DFT results

Fe2Pd9In in P4/mmm by r2SCAN → magnetisation 0.58 T, spin polarisation at Fermi level -36 %